DFT results

V2MoO8 (Cmm2), under uniaxial strain of -2.25% in the [010] direction, other dimensions fixed
functional: r2SCAN
total energy per atom referenced to zero strain: 6.309 meV atom⁻¹
σ (uniaxial, tension positive): -6.817 GPa